compound; space group; system; theory; net moment [μB/atom]
Ag3Ti2; Cmcm; -; DFT (PBEsol); 0.38
Ir3Cr; Pm-3m; +0.75% uniaxial strain along [111]; r2SCAN+SOC; 0.34